Computed values

Formula & Case & Functional & Remark & Result \\
\hline
a Si dangling bond (backed by three C) with added NH2 near the interface of SiO2 on the polar faces of 4H-SiC & 0.8 Å into the 4H-SiC from interface 1, the Si face, (0001), of 4H-SiC against SiO2 & HISS & one site in one model; the site was built around H, so may be tight; a lower structure may be missing; the passivant also bonds to other atoms; not checked against measurements & NH$_2$-radical binding energy (bound if >0), q = 0 before and after binding 3.47 eV; binding energy (positive if bound) relative to a free NH2 radical (Fermi level at the VBM of 4H-SiC) 1.48 eV; binding energy (positive if bound) relative to a free NH2 radical (Fermi level at mid-gap of 4H-SiC) 3.31 eV; binding energy (positive if bound) relative to a free NH2 radical (Fermi level at the CBM of 4H-SiC) 3.34 eV \\
Si dangling bond (backed by two Si and one O) with added NH2 near the interface of HfO2/SiO2 on Si(001) & depth 0.6 Å in the Si, upper (001) face against SiO$_2$, interface 1 & DFT (r2SCAN) & one site in one model; the site was built around H, so may be tight; a lower structure may be missing; not checked against measurements & NH$_2$-radical binding energy (bound if >0), q = 0 before and after binding 3.97 eV; binding energy (positive if bound) relative to a free NH2 radical (Fermi level at the VBM of Si) 3.86 eV; binding energy (positive if bound) relative to a free NH2 radical (Fermi level at mid-gap of Si) 3.97 eV; binding energy (positive if bound) relative to a free NH2 radical (Fermi level at the CBM of Si) 3.97 eV \\
Si4O5N2 on Si(001) & Si dangling bond (backed by three Si, a model of the Pb1 centre) with added NH2 near the interface, 1.1 Å into the Si from interface 2 & hybrid DFT (HSE06) & one site in one model; the site was built around H, so may be tight; a lower structure may be missing; not checked against measurements & NH$_2$-radical binding energy (bound if >0), q = 0 before and after binding 2.90 eV; binding energy (positive if bound) relative to a free NH2 radical (Fermi level at the VBM of Si) 2.77 eV; binding energy (positive if bound) relative to a free NH2 radical (Fermi level at mid-gap of Si) 2.90 eV; binding energy (positive if bound) relative to a free NH2 radical (Fermi level at the CBM of Si) 2.90 eV \\